1. La2 Mg2 N1 Sb2 in I4/mmm, tetragonal: PBEsol V/N 23.4 Å³ per atom